Within DFT-PBE, a tantalum atom occupying a zirconium lattice site in Hf$_{2}$ZrBC$_{2}$ (P3m1) (1 out of 4) is found to have a density of electronic states g(E) within roughly 0.4 eV on either side of the Fermi level of 0.245 states/eV per atom.
TaN (tantalum nitride) (P6$_{3}$/mmc) was studied in DFT (r2SCAN), where its density of electronic states g(E) within roughly 0.4 eV on either side of the Fermi level equals 0.135 states/eV per atom.
Within DFT (LDA), Hf2CSn MAX phase (P63/mmc) is found to have a density of electronic states g(E) within roughly 0.4 eV on either side of the Fermi level of 0.338 states/eV per atom.
L21 NbRu$_{2}$Al was studied in DFT-PBE, where its density of electronic states g(E) within roughly 0.4 eV on either side of the Fermi level equals 0.115 states/eV per atom.
SnPbSi$_{4}$C$_{5}$Ge (Cm) was studied in LAK, where its density of electronic states g(E) within roughly 0.4 eV on either side of the Fermi level equals 0.120 states/eV per atom.
An iron atom occupying a palladium lattice site in palladium cobalt silicide (PdCoSi$_{4}$) (P4/mmm) (1 out of 4) was studied in DFT-PBEsol, where its density of electronic states g(E) within roughly 0.4 eV on either side of the Fermi level equals 0.300 states/eV per atom.
tetragonal tungsten disilicide (I4/mmm) was studied in optB86b-vdW, where its density of electronic states g(E) within roughly 0.4 eV on either side of the Fermi level equals 0.138 states/eV per atom.
Within DFT-PBE, a lithium atom occupying a magnesium lattice site in C15b Laves phase MgCu$_{4}$Sn (1 out of 4) (remark: doubtful) is found to have a density of electronic states g(E) within roughly 0.4 eV on either side of the Fermi level of 0.247 states/eV per atom.
Within revPBE+D3(BJ), ordered SnSSe$_{0.5}$Te$_{0.5}$ (P3m1) is found to have a density of electronic states g(E) within roughly 0.4 eV on either side of the Fermi level of 0.245 states/eV per atom.
Within AM05, Cu$_{3}$Al intermetallic (Pmmm) is found to have a density of electronic states g(E) within roughly 0.4 eV on either side of the Fermi level of 0.284 states/eV per atom.
A germanium atom occupying a gallium lattice site (site 4 of 5) in ordered GaAs$_{0.4}$Sb$_{0.6}$ (R3m) (x_Ge = 20%) was studied in DFT-PBEsol, where its density of electronic states g(E) within roughly 0.4 eV on either side of the Fermi level equals 0.275 states/eV per atom.
A manganese atom occupying an aluminum lattice site (site 2 of 2) in bismuth ruthenium aluminum oxide (BiRuAl$_{2}$O$_{6}$) (R3) (x_Mn = 12.5%) was studied in TPSS (remark: doubtful), where its density of electronic states g(E) within roughly 0.4 eV on either side of the Fermi level equals 0.292 states/eV per atom and its DOS spin polarization near E$_{F}$ equals -65.41 %.